Simulation summary

Task: estimate the r2SCAN result for MnScSe3 (C2/m).
Answer: mean Bader basin volume V_Bader of Mn 11.5 Å3, mean Bader basin volume V_Bader of Sc 10.8 Å3 and mean Bader basin volume V_Bader of Se 31.0 Å3

Q: What does r2SCAN+rVV10 give for CsScGe2Br8 (P-3)?
A: The ab-plane hole mass is 1.3 m0 and the m_h* (∥ c) is 4.5 m0.

Task: estimate the r2SCAN result for CaAg2S2 (P-3m1).
Answer: shear modulus 28.9 GPa, E-modulus 75.6 GPa, Poisson's ratio 0.31, density 5.13 g/cm^3, bulk modulus −V(∂P/∂V) 65.9 GPa and universal anisotropy index A^U 0.22

Task: estimate the r2SCAN+SOC result for Ca6Te5 (C2/m).
Answer: r2SCAN-calculated gap including spin-orbit effects 0.46 eV

Task: estimate the r2SCAN result for BaNd2FeS5 (I4/mcm).
Answer: Bader partial charge averaged over Ba sites 1.53 e, Bader partial charge averaged over Nd sites 1.92 e, Bader partial charge averaged over Fe sites 1.04 e and Bader partial charge averaged over S sites -1.28 e

Task: estimate the r2SCAN result for BaIn2Ga (Amm2).
Answer: R at λ = 450 nm 66 %, R at λ = 550 nm 65 %, R at λ = 633 nm 62 % and R at λ = 650 nm 61 %

Q: What does r2SCAN+U give for Na3Fe2PdO6 (C2/m)?
A: The CB effective mass m_e* at 8° from the a* direction is 9.7 m0, the electron effective mass along b is 27 m0 and the electron effective mass in a direction tilted 8 degrees from the c axis is 35 m0.

Task: estimate the r2SCAN result for BaNi2Si (Pmmn).
Answer: mean Bader basin volume V_Bader of Ba 28.0 Å3, mean Bader basin volume V_Bader of Ni 16.1 Å3 and mean Bader basin volume V_Bader of Si 18.8 Å3